Calculated properties

When MnPt3 (Cu3Au type, Pm-3m) at ambient pressure is measured, the saturation moment per atom is 1.03 μB (77 K). We ran r²SCAN on Cu3Au-type MnPt₃ (at 1.5 GPa) and found that its net moment is 1.2 μB per atom. We ran PBEsol on TiMn₂ (space group #194) (+2.4% biaxial (0001) strain at constant perpendicular cell length) and found that its net moment is 0.3 μB per atom. When TaMn₆Al₃As₃ (space group #187) (-2.4% isotropic strain within the (0001) plane) is calculated with PBEsol, the net moment is 0.8 μB per atom. We ran r²SCAN on YFeGeO₅ (space group #1) and found that its net moment is 0.2 μB per atom. When CuSnO3 (space group R32) is calculated with RPBE (remark: doubtful: the run may have ended in a false, metastable or unconverged electronic or spin state), the net moment is 0.0 μB per atom. When a sheet of TiVSe₂Te₂ (+1% in-plane biaxial strain) is calculated with PBEsol, the net moment is 0.2 μB per atom. When Bi₂IrCoO₆ (space group #99) is calculated with rev-vdW-DF2, the net moment is 0.2 μB per atom. We ran PBE on W₂Rh₃Co₃ (space group #38) and found that its net moment is 0.2 μB per atom. We ran PBE on MnNiP2 (space group P-3m1) (on the lattice of MnNiAs2) and found that its net moment is 0.6 μB per atom. When Cu₂AgF₄ (space group #65) is calculated with PBE, the net moment is 0.1 μB per atom. When La₂FeAlO₆ (space group #123) is calculated with PBE, the net moment is 0.2 μB per atom. When BaLuNi2O5 (space group P4/mmm) is calculated with PBE+U, the net moment is 0.3 μB per atom. We ran LDA+U on CuSe₂O₅ (space group #15) (+1.5% isotropic strain within the (010) plane) (remark: not the ground state) and found that its net moment is 0.0 μB per atom. We ran LDA on TiMn6Al3As3 (space group P-6m2) and found that its net moment is 0.8 μB per atom. We ran LAK on Co4PtGe (space group P-6m2) and found that its net moment is 1.2 μB per atom. We ran PBE on Ti₂Fe₄PbC (space group #166) and found that its net moment is 0.4 μB per atom. We ran r²SCAN on Li5FeGe2O8 (space group C2) and found that its net moment is 0.3 μB per atom. When V₆Zn₂CSe (space group #123) (cell parameters taken from Mn₆Zn₂CSe) is calculated with PBEsol, the net moment is 0.1 μB per atom. When MnFeCo₂Pt₂Ni₂ (space group #123) (-1.2% isotropic strain within the (001) plane) is calculated with r²SCAN, the net moment is 1.5 μB per atom. When KFeSSe (space group #9) (+3.6% biaxial (001) strain at constant perpendicular cell length) is calculated with PBE (remark: not the ground state), the net moment is 0.7 μB per atom. When Mo₃VS₈ (space group #187) (-1.5% isotropic strain within the (0001) plane) is calculated with PBE+D3(BJ), the net moment is 0.1 μB per atom. When L10 MnAl is calculated with LDA (VWN), the net moment is 1.1 μB per atom. When a sheet of VSSe (cell parameters taken from MoSSe) is calculated with PBE, the net moment is 0.3 μB per atom. We ran PBEsol on Li₂NiW₂O₈ (space group #2) (-1% isotropic strain within the (010) plane) and found that its net moment is 0.2 μB per atom.